Calculated properties

1. CuPt-ordered GaP0.5As0.5, ε_biax = -0.75% in the (11-20) plane: GFN1-xTB (tight binding) energy relative to the unstrained structure 1.049 meV per atom, mean biaxial stress (tension positive) -0.970 GPa
2. ordered Sn0.5Ge0.25Si0.25 (space group #115), uniaxial strain ∥ [110]: -0.5%: GFN1-xTB (tight binding) energy relative to the unstrained structure 0.087 meV per atom, tension-positive uniaxial stress -0.216 GPa
3. Al3V3N8 (space group P-6), +1.5% shear strain between [1-100] and [0001]: PET-OMat-S (machine-learned potential) energy relative to the unstrained structure 0.371 meV per atom, shear component of the stress tensor 0.629 GPa
4. Co3Ni5Si8 (space group Pm), -1% uniaxial strain along [001]: GFN1-xTB (tight binding) energy relative to the unstrained structure 0.477 meV per atom, tension-positive uniaxial stress -1.081 GPa
5. ordered Sn0.125Si0.375Ge0.5 (space group #215), ε_biax = +2% in the (001) plane: MACE-MPA-0 (machine-learned potential) energy relative to the unstrained structure 5.393 meV per atom, mean biaxial stress (tension positive) 1.795 GPa
6. ordered Ge1.5Si1.5N4 (space group #6), ε_biax = -0.75% in the (100) plane: PBEsol energy relative to the unstrained structure 1.627 meV per atom, mean biaxial stress (tension positive) -3.002 GPa
7. orthorhombic perovskite KNbO3, ε_biax = -1% in the (100) plane: PBEsol energy relative to the unstrained structure 2.325 meV per atom, mean biaxial stress (tension positive) -2.737 GPa
8. ordered CsAl0.5Ga0.5S2 (space group #5), ε_biax = +2.4% in the (001) plane: rev-vdW-DF2 energy relative to the unstrained structure 2.833 meV per atom, mean biaxial stress (tension positive) 0.660 GPa
9. GeSi2O6 (space group #5), +3.6% (010) biaxial strain, out-of-plane dimension fixed: rigid-ion Morse (force field) energy relative to the unstrained structure 9.661 meV per atom, mean biaxial stress (tension positive) 3.183 GPa
10. Ta2O5 (space group #25), under uniaxial strain of +3% in the [010] direction, other dimensions fixed: PET-MAD-S 1.6 (machine-learned potential) energy relative to the unstrained structure 8.854 meV per atom, tension-positive uniaxial stress 6.938 GPa
11. Au5Pd3Sn8 (space group #164), ε_biax = -0.75% in the (0001) plane: PET-MAD-S 1.6 (machine-learned potential) energy relative to the unstrained structure 1.103 meV per atom, mean biaxial stress (tension positive) -1.060 GPa
12. MgZn2O3 (space group #12), +1.5% (001) biaxial strain, out-of-plane dimension fixed: rigid-ion Morse (force field) energy relative to the unstrained structure 5.493 meV per atom, mean biaxial stress (tension positive) 6.121 GPa
13. ordered Ta0.75Nb0.25C (space group #65), uniaxial strain ∥ [001]: -3%: PBE (remark: doubtful) energy relative to the unstrained structure 17.11 meV per atom
14. ordered Mg0.25Cd0.5Zn0.25O (space group #6), ε_biax = +2.4% in the (001) plane: MACE-MPA-0 (machine-learned potential) energy relative to the unstrained structure 5.602 meV per atom, mean biaxial stress (tension positive) 2.615 GPa
15. delafossite CuInO2 (space group R-3m), -1% biaxial strain in the (0001) plane: PBE energy relative to the unstrained structure 2.160 meV per atom
16. Mn3Se2 (space group #99), [100]–[001] shear strain: +6.75%: MACE-MPA-0 (machine-learned potential) energy relative to the unstrained structure 5.112 meV per atom, shear component of the stress tensor 1.403 GPa